DFT results

- Cd2Si2AsP3 (C2): DFT-r2SCAN density ρ 4.27 g/cm^3, decomposition energy (negative if stable) 3 meV atom⁻¹, E_coh per atom 3.33 eV/atom
- HgGa2SiSb4 (I-42m): DFT-r2SCAN density ρ 6.01 g/cm^3, decomposition energy (negative if stable) 56 meV atom⁻¹, E_coh per atom 2.69 eV/atom
- Dy4MgAl3B16 (Pmm2): DFT-r2SCAN density ρ 6.24 g/cm^3, decomposition energy (negative if stable) 27 meV atom⁻¹, electronic DOS g(EF) 0.11 per eV per atom
- Mo3Tc4Ge (Im-3m): DFT-PBEsol density ρ 10.79 g/cm^3, decomposition energy (negative if stable) 112 meV atom⁻¹, electronic DOS g(EF) 0.79 per eV per atom
- TiNb5 (P-3m1): r2SCAN+rVV10 density ρ 7.98 g/cm^3, decomposition energy (negative if stable) 17 meV atom⁻¹, E_coh per atom 6.41 eV/atom, electronic DOS g(EF) 1.29 per eV per atom
- V4Mo2O15 (C2/m): r2SCAN+U density ρ 3.84 g/cm^3, electronic DOS g(EF) 0.13 per eV per atom
- Ba2OsO5 (Pnma), no spin: DFT-r2SCAN density ρ 7.57 g/cm^3, E_coh per atom 5.53 eV/atom, electronic DOS g(EF) 0.822 per eV per atom
- RbSnBi (Pnma): DFT-r2SCAN density ρ 5.27 g/cm^3, decomposition energy (negative if stable) 23 meV atom⁻¹, E_coh per atom 2.43 eV/atom
- CaNd3Te4 (Pm-3m): DFT-r2SCAN density ρ 6.35 g/cm^3, decomposition energy (negative if stable) 17 meV atom⁻¹, electronic DOS g(EF) 0.49 per eV per atom
- MgMnSi (Pnma): DFT-r2SCAN density ρ 3.62 g/cm^3, decomposition energy (negative if stable) 60 meV atom⁻¹, E_coh per atom 3.43 eV/atom, electronic DOS g(EF) 0.25 per eV per atom
- SbNOF8 (P1), no spin: r2SCAN+rVV10 density ρ 3.62 g/cm^3, E_coh per atom 3.23 eV/atom
- Ba2SnSbN (R3m): rev-vdW-DF2 density ρ 5.70 g/cm^3, decomposition energy (negative if stable) 230 meV atom⁻¹
- Ba4YBi2SbO12 (P4/mmm): DFT-r2SCAN density ρ 7.18 g/cm^3, decomposition energy (negative if stable) 23 meV atom⁻¹, E_coh per atom 5.12 eV/atom
- Cr5PoTe4 (I4/m): DFT-r2SCAN density ρ 6.76 g/cm^3, decomposition energy (negative if stable) 54 meV atom⁻¹, E_coh per atom 3.17 eV/atom, electronic DOS g(EF) 0.36 per eV per atom
- RuAl2 (I4/mmm): DFT-r2SCAN density ρ 6.26 g/cm^3, decomposition energy (negative if stable) 20 meV atom⁻¹, E_coh per atom 5.24 eV/atom [experiment: RuAl2 (Fddd): density = 6.206 g/cm³ (X-ray)]
- Ir2TiAl (I4/mmm): DFT-r2SCAN density ρ 13.39 g/cm^3, decomposition energy (negative if stable) -58 meV atom⁻¹, E_coh per atom 6.71 eV/atom, electronic DOS g(EF) 0.22 per eV per atom
- LuBiAlTe3 (P-3m1): optB88-vdW density ρ 6.39 g/cm^3, decomposition energy (negative if stable) 52 meV atom⁻¹, electronic DOS g(EF) 0.01 per eV per atom
- magnesium tin nitride (I-42d): r2SCAN+rVV10 density ρ 5.13 g/cm^3, decomposition energy (negative if stable) 21 meV atom⁻¹, E_coh per atom 4.24 eV/atom
- Pt2Be2In (I4/mmm): DFT-r2SCAN density ρ 12.06 g/cm^3, E_coh per atom 4.61 eV/atom, electronic DOS g(EF) 0.263 per eV per atom
- vanadia (P4): r2SCAN+rVV10 density ρ 3.55 g/cm^3, decomposition energy (negative if stable) 18 meV atom⁻¹, E_coh per atom 5.93 eV/atom [experiment: V2O5 (Pmmn): density = 3.34 g/cm³, cohesive energy = 5.68 eV per atom (atomization enthalpy at 298 K, from measured heats, thermochemical cycle)]
- AlTaO4 (Pbcn): DFT-r2SCAN density ρ 7.52 g/cm^3, decomposition energy (negative if stable) -27 meV atom⁻¹, E_coh per atom 7.03 eV/atom [experiment: density = 7.47 g/cm³ (alumotantite)]
- Li2PdSn (F-43m): DFT-r2SCAN density ρ 6.23 g/cm^3, decomposition energy (negative if stable) -29 meV atom⁻¹, E_coh per atom 3.20 eV/atom, electronic DOS g(EF) 0.33 per eV per atom
- Sb3AsO6 (P21): r2SCAN+rVV10 density ρ 5.49 g/cm^3, decomposition energy (negative if stable) 21 meV atom⁻¹, E_coh per atom 4.25 eV/atom
- MgHf2CoNi2Sb3 (P3m1): DFT-r2SCAN density ρ 9.24 g/cm^3, decomposition energy (negative if stable) 14 meV atom⁻¹, E_coh per atom 4.66 eV/atom